Simulation summary

Formula; Symmetry; Functional; Remark; Result
cubic Ar(111)/trigonal CaCd2Sb2(0001) stack; -; r²SCAN+rVV10; -; "work of separation 0.195 J/m²; shortest distance across 3.51 Å; interface dipole -0.286 eV"
cubic CoAl(100)/cubic MgO(100) interface; -; r²SCAN+rVV10 with HSE06 band edges; this method failed a lab check: a barrier's change between two metals on one substrate; "electron barrier 2.29 eV; hole barrier 4.40 eV"
interface of Mg0.0625Zn0.9375Se with Ga0.25Al0.75P (substrate: GaAs0.4375P0.5625(110)); -; HSE06 with spin–orbit coupling; this method failed a lab check: barrier for electrons; electron barrier from the first layer into the second -0.103 eV
Fm-3m TiN(100) on Pnma SrSnO3(010); -; r²SCAN+rVV10; this method failed a lab check: work of separation; work of separation 2.37 J/m²
F-43m ZnS(110) on Fm-3m PbTe(110); -; r²SCAN+rVV10 with HSE06 band edges; -; "valence offset (film less substrate) -1.13 eV; conduction offset (film less substrate) 1.89 eV"
Ge/Al0.5625Ga0.4375As0.625P0.375 on GaAs(110); -; HSE06 with spin–orbit coupling; this method failed a lab check: barrier for electrons; electron barrier from the first layer into the second 0.188 eV
Pnma SrNbO3(010) on Pm-3m SrTiO3(100); -; r²SCAN+rVV10; this method failed a lab check: work of separation; work of separation 3.33 J/m²
orthorhombic LaGaO3(110)/hexagonal WSe2(0001) junction; -; r²SCAN+rVV10 with HSE06 band edges; -; "valence offset (film less substrate) -2.04 eV; conduction offset (film less substrate) 2.05 eV"
ordered inverse spinel O4SnZn2; P4_122; r2SCAN; -; volume 11.6 Å³/atom
TiSi2(010) [Cmcm]/hexagonal GaN(10-10) stack; -; r²SCAN+rVV10; -; "shortest distance across 1.82 Å; interface dipole -0.294 eV"
P63/mcm Hf5Ge3(10-10) on R-3c LaAlO3(10-14); -; r²SCAN+rVV10; -; "shortest distance across 2.01 Å; interface dipole 0.748 eV"
cubic SrCl2(111)/cubic Mg2Sn(111) junction; -; r²SCAN+rVV10 with HSE06 band edges; -; "valence offset (film less substrate) -5.44 eV; conduction offset (film less substrate) 1.16 eV"
W(110)/N-terminated Ta2N(−12−11) interface; -; r²SCAN+rVV10; -; "work of separation 4.46 J/m²; work of adhesion (at most twice the metal's surface energy) 4.46 J/m²; contact angle 81.9 degrees; spacing 1.34 Å"
tetragonal BaHCl(001)/tetragonal BaHBr(001) stack; -; r²SCAN+rVV10; -; "work of separation 0.617 J/m²; shortest distance across 3.27 Å; interface dipole -0.621 eV"
iron cobalt boride Fe9Co6B2; I4_1/amd; r2SCAN; -; net moment 2.11 μB/atom
interface of Zn0.875Mg0.125O with Zn0.75Mg0.25O (substrate: Mg0.1875Zn0.8125O(0001)); -; HSE06 with spin–orbit coupling; -; "electron barrier from the first layer into the second 0.184 eV; calculated first layer's gap 2.74 eV; calculated second layer's gap 3.04 eV"
cubic Fe(110)/tetragonal BiOCl(001) interface, lattice match 2; -; r²SCAN+rVV10 with HSE06 band edges; this method failed a lab check: a barrier's change between two metals on one substrate; "electron barrier -0.371 eV; hole barrier 3.73 eV"
hexagonal Ti(10-11)/cubic SiGe(110) interface; -; r²SCAN+rVV10 with HSE06 band edges; this method failed a lab check: a barrier's change between two metals on one substrate; "electron barrier 0.660 eV; hole barrier 0.348 eV"
interface of β-Ga2O3 with β-Al1.25In0.25Ga0.5O3 (substrate: β-Ga2O3(001)); -; a dielectric-dependent hybrid with spin–orbit coupling; -; "electron barrier from the first layer into the second 0.651 eV; calculated first layer's gap 5.04 eV; calculated second layer's gap 5.92 eV"
In0.5Ga0.5As/In0.1875Al0.8125As0.6875Sb0.3125 on InP(001); -; HSE06 with spin–orbit coupling; -; "electron barrier from the first layer into the second 0.915 eV; hole barrier from the first layer into the second 0.0549 eV; calculated first layer's gap 0.652 eV; calculated second layer's gap 1.62 eV"
vertical SnSe2/GaS heterostructure of monolayers; -; r²SCAN+rVV10 with HSE06 band edges; -; electron barrier from the lower sheet into the upper -1.53 eV
Y3Ir gate on a-Al2O3; -; r2SCAN; a learned potential made the glass; work function of the parted electrode 2.87 eV
P63/mmc Ti3AlC2(0001) on Fm-3m Li3Sb(110), fit 2; -; r²SCAN+rVV10; -; "shortest distance across 2.83 Å; interface dipole 1.45 eV"
cubic Rb2Te(111)/trigonal SrMg2N2(0001) stack; -; r²SCAN+rVV10; -; "work of separation 0.301 J/m²; shortest distance across 3.08 Å; interface dipole -1.49 eV"
tetragonal TaP(001)/cubic In2O3(100) stack, lattice match 2; -; r²SCAN+rVV10; -; shortest distance across 1.78 Å
I4/mcm RbN3(100) on R-3m SnSb2Te4(0001); -; r²SCAN+rVV10 with HSE06 band edges; -; "valence offset (film less substrate) -1.45 eV; conduction offset (film less substrate) 3.90 eV"
Ba2BN2F; R-3m; PBEsol; -; volume 20.3 Å³/atom
Pa-3 PdSb2(100) on Fm-3m LiH(100); -; r²SCAN+rVV10; -; "shortest distance across 2.96 Å; interface dipole 0.425 eV"
hexagonal Zn(0001)/cubic CaO(100) interface; -; r²SCAN+rVV10 with HSE06 band edges; this method failed a lab check: a barrier's change between two metals on one substrate; "electron barrier 2.68 eV; hole barrier 2.63 eV"
cubic TiC(100)/cubic Mo(100) stack; -; r²SCAN+rVV10; -; "work of separation 5.41 J/m²; shortest distance across 2.05 Å; contact potential 0.713 eV"
cubic K(110)/rhombohedral PtTe(0001) stack; -; r²SCAN+rVV10; -; "work of separation 0.973 J/m²; shortest distance across 3.29 Å; contact potential -2.35 eV"
rhombohedral Al2O3(0001)/rhombohedral RbHoS2(0001) stack; -; r²SCAN+rVV10; -; "work of separation 0.500 J/m²; shortest distance across 2.54 Å; interface dipole 2.36 eV"